{"compound": "a-InGaZnO (In:Ga:Zn = 1:4:1)", "system": "O atom (bonded to 2 In and 1 Ga; 2.92 Å from the defect) at an O vacancy holding one H (charge -1; as H on metal; the missing O was bonded to 3 Ga; nearest metals Ga at 1.5 Å, Ga at 2.1 Å, Ga at 2.4 Å, Ga at 3.7 Å and Ga at 3.8 Å)", "method": "LAK on r2SCAN geometries", "remark": "such values missed their lab check; a learned potential made the glass; metals trap two of the electrons, and in HSE06 such forms are almost never as stable as charge +1", "electric quadrupole coupling constant C_Q of the O-17 nucleus [MHz]": 5.04}
{"compound": "pristine Al(100)", "system": "one impact of a neutral 50 eV Ar atom, θi = 0° from the normal, aim point 0.1 Å off the topmost Al, impact parameter b = 0.10 Å (top Al) and 1.90 Å (Al, 2.1 Å deep), T_slab = 0 K, depth = 0 at the topmost host atom, positive downward", "method": "r2SCAN molecular dynamics", "remark": "one trajectory, not a mean", "potential energy gained by the system at time 296.1 fs [eV]": 5.81}
{"compound": "HfZrO4", "space_group": "Pc", "system": "Ga on Hf's site next to a vacancy of O, polar orthorhombic phase, Hf and Zr in alternate (001) planes, charge -2, spin 1/2, on the O site with 2 Hf and 1 Zr at a mean 2.11 Å, about C1 symmetry, nucleus: O with 2 Zr at 2.10 to 2.15 Å and 1 Hf at 2.14 Å, 4.08 Å from the atom with the most spin", "method": "r2SCAN on HSE06 geometries", "quadrupolar coupling constant χ of oxygen-17 [MHz]": -1.23, "N↑ − N↓ in the atom's Voronoi cell [electrons]": 0.015}
{"compound": "a Si dangling bond (backed by one Ge, one O and one Si) with added O near the interface of HfO2/SiO2 on Si0.5Ge0.5(001) strained to Si", "system": "0.6 Å into the Si0.5Ge0.5 from interface 1, the upper (001) face of Si0.5Ge0.5 against SiO2", "method": "HSE06", "remark": "one site in one model; the site was built around H, so may be tight; a lower structure may be missing; the passivant also bonds to other atoms; not checked against measurements", "energy change upon passivation, with atoms supplied by or released as O2 molecules and the Fermi energy at the center of the Si0.5Ge0.5 bandgap (negative when exothermic) [eV]": -4.97, "passivation reaction energy (negative if exothermic) from H2O, releasing H2 (Fermi level at mid-gap of Si0.5Ge0.5) [eV]": -2.35}
{"compound": "AlN (aluminum nitride)", "system": "pair made of a nitrogen interstitial and a nitrogen interstitial, charge +1, spin 1/2, about C1 symmetry, nucleus: Al with 4 N at 1.87 to 1.88 Å, 2.66 Å from the atom with the most spin", "method": "DD-PBE0 on HSE06 geometries", "remark": "the isotropic part lacks core polarization", "isotropic ²⁷Al HFCC [MHz]": 15.7, "²⁷Al anisotropic hyperfine constant b (A∥ = a + 2b) [MHz]": 1.84}
{"compound": "hexagonal La2O3(0001) dosed from the pristine state to 0.8 adsorbed HF per nm²", "system": "surface unit cell of 1.20 nm²", "method": "r2SCAN+rVV10", "remark": "a rebuilt layer, which a real surface needn't reach", "highest occupied state of the slab's upper half relative to the vacuum level [eV]": -5.61, "conduction band edge of the slab's upper half on the absolute (vacuum) scale [eV]": -1.36}
{"compound": "Si2N2O", "space_group": "Cmc21", "system": "Al on Si's site next to Al on Si's site, charge +1, spin 3/2, about C1 symmetry, nucleus: Al with 1 O at 1.67 Å and 3 N at 1.79 to 1.89 Å, part of the defect, 1.88 Å from the atom with the most spin", "method": "r2SCAN on HSE06 geometries", "remark": "the isotropic part lacks core polarization", "isotropic ²⁷Al HFCC [MHz]": -15.5, "²⁷Al anisotropic hyperfine constant b (A∥ = a + 2b) [MHz]": 0.33}
{"compound": "ferroelectric o-phase (Pca21) HfO2 (001) layer between two grounded Ti-terminated TiN (111) contacts", "system": "8 cation planes thick, rock-salt TiN strained to fit the film, abrupt single-domain model, polarization counted from cubic fluorite, with 1/2 O removed for each outermost cation at its top interface, polarized away from the top interface", "method": "PBEsol with a finer k-mesh on r2SCAN+rVV10 geometries", "remark": "the same calculation in HSE06 missed its lab check", "Φn (P pointing away from the interface) [eV]": 1.04, "electron Schottky barrier height with polarization pointing toward the interface [eV]": 1.09, "Φp (P pointing away from the interface) [eV]": 3.35, "Schottky barrier for holes ΦBp (P toward the contact) [eV]": 3.29}
{"compound": "(0001)-oriented wurtzite-phase ZnO, surface-hydroxylated to 5.6 bridging OH groups/nm²", "system": "C atom (in C8H21N2Sn; bonded to 3 C and Sn) of the adsorbed product of the step O-H* + Sn(tBu)(NMe2)3 → O-Sn(tBu)(NMe2)2* + HNMe2, adsorbed at a surface density of 0.92 × 10¹⁴ per cm²", "method": "PBEsol ΔSCF on r2SCAN+rVV10 geometries", "remark": "not checked against measurements; the slab has an unscreened polarization field; the product may have lower forms", "core-level C 1s binding-energy shift (relative to C bonded to 3 C and Sn in gaseous Sn(tBu)(NMe2)3) [eV]": -2.11}
{"compound": "atomic H adsorbed on Ru/Si-terminated CsCl-type RuSi(110) precovered with 10.3 Si per nm²", "system": "0.97 nm² surface supercell", "method": "optB88-vdW//rev-vdW-DF2", "remark": "the same calculation in rev-vdW-DF2 missed its lab check on clean surfaces", "E_f [reference species: H2(g)] [eV]": -0.32, "ΔΔE_ads vs. clean surface (positive = weaker binding) [eV]": -0.13}
{"compound": "the gas-phase dissociative ionization e⁻ + SbCl3(SMe2) → SbCl3 + Me2S⁺ + 2 e⁻", "method": "B2GP-PLYP-D3(BJ)//ωB97X-D3(BJ)", "remark": "not checked against measurements", "reaction threshold energy from thermochemistry at 0 K [eV]": 8.97}
{"compound": "vacancy-compensated Sr-doped Pca2₁ Hf0.5Zr0.5O2, Sr on 6.25% of cation sites and vacancies on 3.12% of O sites", "system": "epitaxially strained to the (111) plane of the polar phase at +2% biaxial strain, in its own lowest-energy orientation, single Hf15Zr15Sr2O62 SQS", "method": "HSE06 on r2SCAN+rVV10 geometries", "remark": "not checked against measurements; the best-oriented polar phase is strongly distorted", "calculated energy gap (counting any defect levels) [eV]": 5.3}
{"compound": "elementary step SiH2Cl2* → SiH2Cl* + Cl* on Mo3Si(110) (Si termination) with PF3 pre-adsorbed at 3.7 per nm²", "system": "1.35 nm² surface supercell", "method": "r2SCAN+rVV10//rev-vdW-DF2", "remark": "not checked against measurements; the layer rearranges into a higher form than its reference, and a lower one may exist; an adsorbed state may be short-lived", "ΔrE for separately adsorbed species [eV]": -0.20}
{"compound": "−3.0% biaxially strained clean GaAs(110)", "system": "neutral In atom on Ga's site, surface cell area 1.27 nm²", "method": "r2SCAN+rVV10", "average length of the bonds to the host lattice formed by indium in the topmost atomic plane [Å]": 2.56, "mean In–host bond length d_avg at a site in the second atomic layer [Å]": 2.60, "average In–host bond length for In in the third atomic layer [Å]": 2.56, "average In–host bond length in the fourth layer [Å]": 2.56, "mean bond length ⟨d(In–host)⟩ for In at a site in the 6th atomic layer [Å]": 2.55}
{"compound": "(10-14) CoCl2 with one additional CoCl2 unit", "system": "reaction Co* + 2 Cl* + H2(g) → CoHCl(g) + HCl(g) at the added Co atom (originally bonded to 4 Cl), surface unit cell of 1.49 nm²", "method": "r2SCAN+rVV10", "remark": "this method missed its lab check on which materials etch; a structure isn't fully relaxed", "energy change of the overall reaction per etched atom [eV]": 3.13}
{"compound": "hydroxylated m-HfO2(-111) surface (OH coverage: 2.3 nm⁻² terminal, 2.3 nm⁻² bridging)", "system": "band of the skeletal bend at Mo bonded to Cl and four O (mixed with the skeletal bend at Hf bonded to seven O; one mode per cell) at the reacting site after the step O-H* + MoO2Cl2 → O-MoO2Cl* + HCl, 1.3 nm² supercell", "method": "PBEsol", "remark": "not checked against measurements; the product may have lower forms; less sure, as it couples to atoms that were held", "IIR per cell (E ⊥ surface) [km/mol]": 0.9}